## RhTeCl [No. 194]
r2SCAN+rVV10 results
lowest zone-center optical phonon frequency: -9 1/cm
frequency of the highest optical mode at the Γ point (LO–TO splitting included): 270 1/cm

## AuMo2S4Br [No. 25]
r2SCAN+rVV10 results
lowest zone-center optical phonon frequency: 15 1/cm
frequency of the highest optical mode at the Γ point (LO–TO splitting included): 472 1/cm

## tetragonal TlInSe2 [No. 140]
r2SCAN+rVV10 results
lowest zone-center optical phonon frequency: 21 1/cm
frequency of the highest optical mode at the Γ point (LO–TO splitting included): 235 1/cm

## Pt3BrCl5 [No. 8]
r2SCAN+rVV10 results
lowest zone-center optical phonon frequency: 23 1/cm
frequency of the highest optical mode at q = 0 neglecting LO–TO splitting: 347 1/cm